Simulation summary

## Zn2CuPd [Fm-3m]
AM05 results
formation energy: -0.3 eV per atom

## Zn2Si [Immm]
rVV10 results
remark: doubtful: it relaxed to a cell whose proportions differ from the given one's by over 8%
formation energy: 0.3 eV per atom

## CsHS3 [P21]
HSE06 results
formation energy: -0.5 eV per atom

## Ga2In2AsSb2P [Pm]
r2SCAN results
formation energy: -0.3 eV per atom